Q: What does r²SCAN on HSE06 geometries give for Be on Si's site next to Sc on Si's site in 4H-SiC (P63mc) (4H polytype, charge 0, spin 1/2, on the quasi-cubic site of Si and the quasi-cubic site of Si, about C1 symmetry, nucleus: C with 4 Si at 1.87 to 1.89 Å, 3.62 Å from the atom with the most spin) (remark: in a test radical the isotropic part was over 25% off the all-electron value)?
A: The isotropic ¹³C hyperfine coupling a is 11.3 MHz and the axial ¹³C hyperfine coupling b (A∥ = a + 2b) is 3.06 MHz.

Task: estimate the HSE06 result for Se_C in C (carbon) (Fd-3m) (charge +1, spin 1/2, about Cs symmetry, nucleus: C with 3 C at 1.52 to 1.53 Å and 1 Se at 1.84 Å, 1.84 Å from the atom with the most spin).
Answer: isotropic ¹³C hyperfine coupling a 71.7 MHz, axial ¹³C hyperfine coupling b (A∥ = a + 2b) 3.32 MHz, net spin on the atom (in its Voronoi cell) 0.029 electrons, net s spin on the atom (in its PAW sphere) 0.009 electrons and net p spin on the atom (in its PAW sphere) 0.016 electrons